Simulation summary

When CuGaBr<sub>4</sub> [I-4] is calculated with DFT (r2SCAN), the wavenumber of the lowest-lying optical phonon at the Brillouin zone centre (negative if imaginary) is 43.38 cm^-1, the isotropic average of the lattice thermal conductivity tensor at 300 K is 0.548 W/m·K, the in-plane (⊥ c) lattice thermal conductivity at 300 K is 0.432 W/m·K, the κ<sub>L</sub> along the c axis at 300 K is 0.781 W/m·K and the κ<sub>l</sub>,avg (300 K, no isotope scattering) is 0.549 W/m·K.